| formula | symmetry | functional | largest spin moment on one atom [μB] |
|---|---|---|---|
| Ti3CrGaAl11 | P4mm | PBE | 2.170 |